Simulation summary

| formula | case | functional | remark | Hirshfeld charge on the Mn atom [e] | Hirshfeld charge on the cyclopentadienyl ligand [e] | Hirshfeld charge on the carbonyl ligand [e] | Hirshfeld charge on the phosphine ligand [e] | Hirshfeld spin population on the Mn atom | Hirshfeld spin population on the cyclopentadienyl ligand |
|---|---|---|---|---|---|---|---|---|---|
| gaseous MnCp(CO)(PH3) | name: carbonyl(cyclopentadienyl)(phosphine)manganese | ωB97X-D3(BJ) | a ground state's spin is unsure | 0.02 | -0.06 | -0.15 | 0.19 | 1.95 | 0.05 |